Calculations on a neutral Al-on-Ga antisite (Al_Ga) (site 4 of 5) in AlGa₅P₂As₄ (space group Pmm2) (24 atoms per supercell, pure elements as reference) with LDA (remark: doubtful: it includes the strain energy of another functional's geometry) yield a formation energy of -0.38 eV. Calculations on a neutral S vacancy defect (Vac_S) in a sheet of Ga₂TeS (32 atoms per supercell, pure elements as reference) with r²SCAN yield a formation energy of 3.04 eV.